{"formula": "RhYGe3", "sg": "I4mm, #107", "xc": "OFR2", "ΔEf [eV atom⁻¹]": -0.63}
{"formula": "AgCoNb", "sg": "P63/mmc, #194", "xc": "MACE-MPA-0 (machine-learned potential)", "ΔEf [eV atom⁻¹]": 0.31}
{"formula": "AuRhO2", "sg": "P63/mmc", "xc": "HSE06", "ΔEf [eV atom⁻¹]": -0.62}
{"formula": "PtMg2O4", "sg": "Cmmm, #65", "xc": "SevenNet-l3i5 (machine-learned potential)", "ΔEf [eV atom⁻¹]": -1.79}
{"formula": "V2ZrO4", "sg": "Imma, #74", "xc": "optPBE-vdW", "remark": "doubtful: it includes the strain energy of another functional's geometry", "ΔEf [eV atom⁻¹]": -2.66}
{"formula": "In2O3", "sg": "R3m, #160", "experiment": "In2O3 (Ia-3): formation enthalpy -221.3 kcal/mol (298 K)", "xc": "r2SCAN", "ΔEf [eV atom⁻¹]": -1.77}
{"formula": "Cu9Pd2Li", "sg": "P-3m1, #164", "xc": "OFR2", "ΔEf [eV atom⁻¹]": -0.07}
{"formula": "Ga3Ru2", "sg": "I4/mmm, #139", "xc": "r²SCAN+SOC", "ΔEf [eV atom⁻¹]": -0.35}